Simulation summary

- Ba2Cu3O4Cl2 [I4/mmm]: r2SCAN formation enthalpy -1.78 eV atom⁻¹